Calculated properties

Crystal  Symmetry  System  Theory  Remark  Result
orthorhombic WTaSi₄  No. 65  at the lattice parameters of VWSi₄  PBE  -  electronic density of states near the Fermi level (within about 0.2 eV) 0.225 states/eV per atom
trigonal GaInSSe  No. 164  +3.6% (0001) biaxial strain, out-of-plane dimension fixed  PBE+D3(BJ)  without LO-TO splitting  maximum zone-center phonon frequency (no LO-TO splitting) 277 cm-1
fluorite-type Ga₂Pt  No. 225  -  r2SCAN  -  formation energy from the elements -0.6 eV per atom
trigonal TiZrS₃Se  No. 156  uniaxially strained by +1% along [112̄0]  r2SCAN+D3(BJ)  -  a-axis length 3.580 Å; unit-cell parameter c 11.64 Å; mass per unit volume 4.016 g/cm3; mean distance to the closest neighbouring atom 2.513 Å; shortest center-to-vertex distance in the S coordination polyhedron 2.454 Å; maximum first-shell S–neighbour separation r_max 2.533 Å
rhombohedral ordered Mg₀.₇₅Zn₀.₂₅O  No. 166  -  PBE+D3(BJ)  -  mean atomic volume 9 Å³/atom
orthorhombic MnAsS  No. 62  -  WC  not the ground state  formation energy from the elements -0.3 eV per atom
monoclinic GeTi₃O₈  No. 5  -  SevenNet-0 (machine-learned potential)  -  mean atomic volume 24 Å³/atom
rhombohedral Sn₂ZnCdO₆  No. 146  -  r2SCAN  -  average electron effective mass 0.22 m₀